Formula  Space group  Theory  Calculated band gap [eV]
Na2Cu4S3  P-31m  hybrid DFT (HSE06)  0.83